r²SCAN gives EuSnF7 in P2_1 a formation energy from the elements of -3.29 eV/atom.